NbW3Fe8 [P3m1] / r²SCAN / density of states at the Fermi energy: 0.56 per eV per atom
Pd7SnSb2Te2 [I4/mmm] / r²SCAN / density of states at the Fermi energy: 0.36 per eV per atom
Sr3Zn7Ga4 [C2/m] / r²SCAN / density of states at the Fermi energy: 0.33 per eV per atom
RhV2S6 [C2/m] / r²SCAN+rVV10 / density of states at the Fermi energy: 0.39 per eV per atom
NiAs-type CoSb / r²SCAN / density of states at the Fermi energy: 0.49 per eV per atom
Y2Sc4C3Bi3 [C2/c] / r²SCAN / density of states at the Fermi energy: 0.31 per eV per atom
PtTe5 [Cmmm] / r²SCAN+rVV10 / density of states at the Fermi energy: 0.24 per eV per atom
CrMn2Ru3 [C2/c] / r²SCAN / density of states at the Fermi energy: 1.01 per eV per atom